DFT results

CaIrO4 (P21/c), (010) surface, 5.1 Å film
functional: DFT-PBEsol
maximum atom-resolved spin moment: 0.347 μ_B

VMnAl2 (F-43m), (110) surface, 16.6 Å film
functional: r2SCAN+rVV10
remark: doubtful
maximum atom-resolved spin moment: 3.353 μ_B

Mg4VO5 (I4/m), (001) surface, 8.5 Å film
functional: optB88-vdW
remark: not the ground state
maximum atom-resolved spin moment: 2.695 μ_B

CdI2-type CoBr2, two-dimensional (2D) nanosheet, 4 ML
functional: vdW-DF-cx+U+SOC
maximum atom-resolved spin moment: 2.639 μ_B
magnitude of the largest atomic orbital magnetic moment: 0.151 μ_B

Rb3WO3F3 (R3), N substituting for O, 1 in 9
functional: DFT-PBEsol
remark: doubtful: differences from other cells or methods may come from unequal k-meshes, smearings or other settings
maximum atom-resolved spin moment: 0.548 μ_B

MnS2, sheet
functional: DFT-r2SCAN
maximum atom-resolved spin moment: 3.123 μ_B

KCsO (C2/m), neutral K self-interstitial (K_i), 36 atoms per supercell
functional: PBE0
maximum atom-resolved spin moment: 0.015 μ_B

CrRbS2O8 (P-3)
functional: r2SCAN+rVV10
maximum atom-resolved spin moment: 2.565 μ_B